Simulation summary

TiVC (I41md) by PBEsol → lowest zone-center optical phonon frequency (negative if imaginary) 206.6 cm^-1, phonon-limited in-plane resistivity ρab at room temperature 43.50 μΩ·cm, phonon resistivity ρph parallel to c at room temperature 131.4 μΩ·cm, λe-ph 0.346, 300 K electron mean free path 3.057 nm
CuHg2GaTe2S2 (P1) by PET-OMat-S (machine-learned potential) → transverse sound velocity vt of the polycrystalline aggregate 1.730 km s⁻¹, Debye temperature ΘD from the average sound velocity 191.9 K
K3NaH2O2Cl2 (Pm) by r2SCAN → static εr 6.9
Cu3Al (I4/mmm) by AM05 (remark: doubtful: it includes the strain energy of another functional's geometry) → relative total energy (Fm-3m phase taken as zero) -20.88 meV/atom
Sr2SCl2 (R-3m) by vdW-DF3-opt2 → c33 23.29 GPa, c44 8.28 GPa, Voigt-Reuss-Hill Poisson ratio ν_VRH 0.271
WPt2 (Immm), +3% biaxial strain in the (001) plane by r2SCAN → density of states N(E) averaged over approximately EF ± 0.2 eV 0.548 states/eV per atom, mean magnitude of the group velocity on the Fermi surface 5.612 10⁵ m/s, E_strain 48.35 meV/atom, avg. in-plane stress (+ = tension) 16.10 GPa
MnTe (Cmc21) by PBEsol+SOC → highest spin moment of any atom 4.026 μ_B, maximum absolute m_orb over all atomic sites 0.036 μ_B; vs experiment: MnTe (NiAs type, P63/mmc): ordered moment 5 μB (for Mn)
Zr3Ir2CuAl3 (P-62m) by MS2 → density of states N(E) averaged over approximately EF ± 0.2 eV 0.357 states/eV per atom
MgPd2Ga (Cmcm) by PET-OMat-S (machine-learned potential) → formation energy per atom -0.70 eV per atom
ordered Ge0.625Si0.375 (Pm) by PBEsol → lowest zone-center optical phonon frequency (negative if imaginary) 54.65 cm^-1
CsRb3Cu2O4 (Amm2) by BEEF-vdW → net magnetic moment μ 0.20 μ_B/atom
ScPdZn (Cmcm) by OFR2 → calculated band gap 0.00 eV